Simulation summary

Within DFT (PBE), Pb3ZrHfSnO9 in Cm (remark: doubtful: it includes the strain energy of another functional's geometry) is found to have an E_f of -2.14 eV/atom.

A sheet of NbWMo2S8 in Pm (1 layer) was studied in RPBE (remark: doubtful: it includes the strain energy of another functional's geometry), where its E_f equals -0.87 eV/atom.

MgGaN in P4/nmm was studied in DFT (PBEsol), where its E_f equals -0.56 eV/atom.

Within DFT (PBE), Nb2AsP in Imm2 (remark: doubtful: it includes the strain energy of another functional's geometry) is found to have an E_f of -0.83 eV/atom.

Within PET-MAD-S 1.6 (machine-learned potential), CsNaPdI2Br4 in I-4m2 is found to have an E_f of -1.08 eV/atom.

Within DFT (PBE), HfZr2MoC4 in Cm is found to have an E_f of -0.70 eV/atom.

RuNiSi2 in P4/mmm was studied in AM05 (remark: doubtful: it includes the strain energy of another functional's geometry), where its E_f equals -0.59 eV/atom.

Within DFT (PBEsol), Ba4Si3GeO12 in P1 is found to have an E_f of -2.86 eV/atom.